- Au2In [No. 194]: PET-OMAD-S (machine-learned potential) formation enthalpy -0.10 eV per atom
- InAl5N6 [No. 156]: AM05 (remark: doubtful: it includes the strain energy of another functional's geometry) formation enthalpy -1.17 eV per atom